DFT results

At the r2SCAN level, Sc5RuAl2 [Pbam] shows an electrons per atom (filled shells, Sc 3d) of 1.8, a band centre from the Fermi level (filled shells, Sc 3d) of -1.54 eV, an electrons per atom (filled shells, Ru 4d) of 7.5, a band centre from the Fermi level (filled shells, Ru 4d) of -2.20 eV, an electrons per atom (filled shells, Al 3p) of 2.6 and a band centre from the Fermi level (filled shells, Al 3p) of -2.04 eV.
At the r2SCAN level, Y5Ga2Bi [I4/mcm] shows an electrons per atom (filled shells, Y 4d) of 2.0, a band centre from the Fermi level (filled shells, Y 4d) of -1.72 eV, an electrons per atom (filled shells, Ga 4s) of 1.2, a band centre from the Fermi level (filled shells, Ga 4s) of -6.29 eV, an electrons per atom (filled shells, Ga 4p) of 2.5 and a band centre from the Fermi level (filled shells, Ga 4p) of -1.65 eV.
At the r2SCAN level, Au3Al [Pmmn] shows an electrons per atom (filled shells, Au 5d) of 9.7, a band centre from the Fermi level (filled shells, Au 5d) of -5.00 eV, an electrons per atom (filled shells, Al 3p) of 2.5 and a band centre from the Fermi level (filled shells, Al 3p) of -4.46 eV.
According to r2SCAN, Ra2Ru7O18 [P-1] has an electrons per atom (filled shells, Ru 4d) of 5.8, a band centre from the valence band top (filled shells, Ru 4d) of -4.10 eV, an electrons per atom (filled shells, O 2p) of 4.8 and a band centre from the valence band top (filled shells, O 2p) of -4.26 eV.
At the r2SCAN+rVV10 level, CsPaOSe2 [P21/m] shows an electrons per atom (filled shells, Cs 5p) of 6.0, a band centre from the valence band top (filled shells, Cs 5p) of -7.05 eV, an electrons per atom (filled shells, Pa 6d) of 2.3, a band centre from the valence band top (filled shells, Pa 6d) of -2.99 eV, an electrons per atom (filled shells, Pa 5f) of 1.6 and a band centre from the valence band top (filled shells, Pa 5f) of -1.46 eV.
According to r2SCAN, BiAlRhO6 [P-31c] has an electrons per atom (filled shells, Bi 6s) of 1.2, a band centre from the Fermi level (filled shells, Bi 6s) of -9.74 eV, an electrons per atom (filled shells, Bi 6p) of 1.1, a band centre from the Fermi level (filled shells, Bi 6p) of -5.33 eV, an electrons per atom (filled shells, Al 3p) of 0.6 and a band centre from the Fermi level (filled shells, Al 3p) of -4.83 eV.
According to r2SCAN+rVV10, C4H10Cl2N2NiO2 [P2_1/c] has an electrons per atom (filled shells, N 2p) of 3.6, a band centre from the valence band top (filled shells, N 2p) of -4.14 eV, an electrons per atom (filled shells, H 1s) of 0.5, a band centre from the valence band top (filled shells, H 1s) of -5.97 eV, an electrons per atom (filled shells, Ni 3d) of 8.3 and a band centre from the valence band top (filled shells, Ni 3d) of -1.31 eV.
At the r2SCAN level, CeOs4B4 [P4_2/n] shows an electrons per atom (filled shells, B 2p) of 2.5 and a band centre from the valence band top (filled shells, B 2p) of -4.71 eV.
According to r2SCAN, SrMgIr [Pnma] has an electrons per atom (filled shells, Ir 5d) of 8.9 and a band centre from the Fermi level (filled shells, Ir 5d) of -1.50 eV.
At the r2SCAN level, LiYbPb [P-6m2] shows an electrons per atom (filled shells, Pb 6p) of 3.2 and a band centre from the Fermi level (filled shells, Pb 6p) of -1.68 eV.
According to r2SCAN+rVV10, Rb4LaY3Te8 [R-3m] has an electrons per atom (filled shells, Te 5s) of 1.7, a band centre from the valence band top (filled shells, Te 5s) of -9.91 eV, an electrons per atom (filled shells, Te 5p) of 4.9 and a band centre from the valence band top (filled shells, Te 5p) of -1.54 eV.
According to r2SCAN, Pd2P [Pnma] has an electrons per atom (filled shells, Pd 4d) of 9.1, a band centre from the Fermi level (filled shells, Pd 4d) of -3.78 eV, an electrons per atom (filled shells, P 3p) of 3.5 and a band centre from the Fermi level (filled shells, P 3p) of -5.23 eV.
According to r2SCAN, SrRhBN [P4/nmm] has an electrons per atom (filled shells, Rh 4d) of 8.3, a band centre from the Fermi level (filled shells, Rh 4d) of -2.09 eV, an electrons per atom (filled shells, B 2p) of 2.0, a band centre from the Fermi level (filled shells, B 2p) of -3.99 eV, an electrons per atom (filled shells, N 2p) of 4.4 and a band centre from the Fermi level (filled shells, N 2p) of -2.81 eV.
According to r2SCAN, Sc2Hf2Sn2N [I4/mmm] has an electrons per atom (filled shells, Sn 5p) of 3.2, a band centre from the Fermi level (filled shells, Sn 5p) of -2.62 eV, an electrons per atom (filled shells, N 2p) of 4.1 and a band centre from the Fermi level (filled shells, N 2p) of -5.33 eV.
At the r2SCAN+rVV10 level, RbC2N2I3 [Pmmn] shows an electrons per atom (filled shells, I 5p) of 5.0 and a band centre from the valence band top (filled shells, I 5p) of -1.56 eV.
According to r2SCAN, La2PdCu4Ga3 [P-4m2] has an electrons per atom (filled shells, Cu 3d) of 9.7, a band centre from the Fermi level (filled shells, Cu 3d) of -3.18 eV, an electrons per atom (filled shells, Ga 4s) of 1.3, a band centre from the Fermi level (filled shells, Ga 4s) of -6.40 eV, an electrons per atom (filled shells, Ga 4p) of 2.5 and a band centre from the Fermi level (filled shells, Ga 4p) of -2.40 eV.
At the r2SCAN+rVV10 level, AuAsO4 [Cc] shows an electrons per atom (filled shells, O 2p) of 4.9 and a band centre from the valence band top (filled shells, O 2p) of -2.89 eV.
According to r2SCAN, Y3Ni8Cu [R3m] has an electrons per atom (filled shells, Y 4d) of 2.4, a band centre from the Fermi level (filled shells, Y 4d) of -2.62 eV, an electrons per atom (filled shells, Ni 3d) of 8.9, a band centre from the Fermi level (filled shells, Ni 3d) of -1.82 eV, an electrons per atom (filled shells, Cu 3d) of 9.7 and a band centre from the Fermi level (filled shells, Cu 3d) of -2.63 eV.
At the r2SCAN level, K2SrZn2O4 [C2/m] shows an electrons per atom (filled shells, K 3p) of 6.0, a band centre from the valence band top (filled shells, K 3p) of -12.56 eV, an electrons per atom (filled shells, Zn 3d) of 9.9, a band centre from the valence band top (filled shells, Zn 3d) of -4.89 eV, an electrons per atom (filled shells, O 2p) of 5.3 and a band centre from the valence band top (filled shells, O 2p) of -1.40 eV.
At the r2SCAN+U+rVV10 level, Rb2MoOBr5 [I4mm] shows an electrons per atom (filled shells, Rb 4p) of 6.0, a band centre from the valence band top (filled shells, Rb 4p) of -9.66 eV, an electrons per atom (filled shells, Mo 4d) of 4.0, a band centre from the valence band top (filled shells, Mo 4d) of -4.02 eV, an electrons per atom (filled shells, O 2p) of 4.5 and a band centre from the valence band top (filled shells, O 2p) of -4.36 eV.
At the r2SCAN+rVV10 level, PtTi2Se6 [C2/m] shows an electrons per atom (filled shells, Pt 5d) of 8.4, a band centre from the Fermi level (filled shells, Pt 5d) of -4.42 eV, an electrons per atom (filled shells, Ti 3d) of 2.6, a band centre from the Fermi level (filled shells, Ti 3d) of -3.07 eV, an electrons per atom (filled shells, Se 4p) of 4.4 and a band centre from the Fermi level (filled shells, Se 4p) of -3.18 eV.
At the r2SCAN+rVV10 level, Y5HgSe4 [I4/m] shows an electrons per atom (filled shells, Y 4d) of 2.2, an electrons per atom (filled shells, Hg 5d) of 9.8, a band centre from the Fermi level (filled shells, Hg 5d) of -7.94 eV, an electrons per atom (filled shells, Se 4p) of 4.6 and a band centre from the Fermi level (filled shells, Se 4p) of -4.87 eV.
According to r2SCAN, La2Pt2Au [P4/mbm] has an electrons per atom (filled shells, Au 5d) of 9.7 and a band centre from the Fermi level (filled shells, Au 5d) of -4.29 eV.
According to r2SCAN+rVV10, (NO2)OsF6 [Cmmm] has an electrons per atom (filled shells, Os 5d) of 4.9, a band centre from the valence band top (filled shells, Os 5d) of -4.32 eV, an electrons per atom (filled shells, N 2p) of 2.2, a band centre from the valence band top (filled shells, N 2p) of -11.81 eV, an electrons per atom (filled shells, O 2p) of 3.5 and a band centre from the valence band top (filled shells, O 2p) of -8.28 eV.